We ran r2SCAN+rVV10 on La4C2Br5(011) in Immm (outermost layer half a layer of Br, subsurface Br and La) and found that its work function is 3.78 eV.

We ran PBE0 on the complex formed by a substitutional N impurity at the O site and a substitutional Lu impurity at the Hf site (N_O–Lu_Hf) in m-hafnia (remark: the host may rearrange around Lu_Hf–N_O(+5); Lu_Hf–N_O(+5) may not be converged; the host may rearrange around Lu_Hf–N_O(+4)) and found that its transition level above valence band (+5/+4) is 0.76 eV.

We ran r2SCAN with HSE06 band edges on a substitutional B impurity at the N site (B_N) in Si2ON2 (disilicon dinitride oxide) in Cmc21 (remark: further charges may be stable) and found that its zero phonon line (electron capture at charge 0) is 3.46 eV, its relaxation energy (electron capture at charge 0) is 0.84 eV, its mean phonon energy (electron capture at charge 0) is 95 meV, its lower bound on the Huang Rhys factor (electron capture at charge 0) is 8.9, its classical barrier to nonradiative capture (electron capture at charge 0) is 2.05 eV and its emission peak if radiative (electron capture at charge 0) is 2.62 eV.

When LiNbO3 (R3c) is measured, the density is 4.65 g/cm³ (congruent composition). We ran r²SCAN on ferroelectric LiNbO3 in R3c and found that its energy above hull is 0.0 meV/atom, its cohesive energy is 6.10 eV/atom and its density is 4.64 g/cm³.

We ran r²SCAN on a random alloy of Ir0.75Pd0.25Ge in Pnma and found that its mixing energy is -34.0 meV/atom, its interaction parameter is -0.363 eV per shared site, its density is 12.89 g/cm³ and its volume above Vegard's law is -0.5 %.

When an O self-interstitial (O_i) in baddeleyite-type titania in P21/c is calculated with r2SCAN with HSE06 band edges, the emission width at 300 K (electron capture at charge -1) is 0.73 eV.

We ran r²SCAN on the (0001) surface of In2Ti5N3 in R-3m (ending in In over Ti and N) and found that its work function is 3.89 eV.

When Cu3Ti2(101) in I4/mmm (outermost layer half a layer of Cu, subsurface Cu and Ti) is calculated with r²SCAN, the tensile surface stress averaged over directions is 1.7 N/m.

When the random-alloy phase of Sc2S0.75Se2.25 in Fddd is calculated with r²SCAN, the mean nearest neighbour distances (Sc–S) is 2.60 Å and the mean nearest neighbour distances (Sc–Se) is 2.70 Å.

We ran r²SCAN on full-Heusler CrRu2Ge(111) (outermost layer Ge, subsurface Ru) and found that its work function is 5.02 eV.

When CoGeTe3(0001) in R-3 (outermost layer 3 Te, subsurface Ge) is calculated with r2SCAN+rVV10, the cleavage energy is 21.3 meV/Å² and the tensile surface stress averaged over directions is 0.2 N/m.

When an Al antisite on the N site (Al_N) in zinc-blende aluminum nitride is calculated with r2SCAN with HSE06 band edges (remark: further charges may be stable), the unpaired electrons (charge +4) is 0.00, the unpaired electrons (charge +3) is 1, the unpaired electrons (charge +2) is 2, the unpaired electrons (charge +1) is 1, the unpaired electrons (charge 0) is 0.00 and the unpaired electrons (charge -1) is 1.

When a Cu self-interstitial (Cu_i) in sulvanite-type copper tantalum telluride is calculated with r2SCAN+rVV10 with HSE06 band edges, the unpaired electrons (charge +1) is 0.00 and the unpaired electrons (charge 0) is 1.

We ran HSE06 on IrSeBr in P3m1 and found that its calculated layer band gap is 2.79 eV.

Experimentally, MoO3 (Pnma) has an ionisation energy of 9.5 eV. We ran r²SCAN on the (110) facet of MoO3 (molybdenum(VI) oxide) in Pna21 (outermost layer half a layer of O, subsurface half a layer of O and Mo2O3, from the bulk band edges) and found that its ionization potential is 8.08 eV.

We ran r²SCAN on Al2Cr(210) in Pnma (outermost layer Al2Cr, subsurface Al2Cr) and found that its surface energy is 1.25 J/m².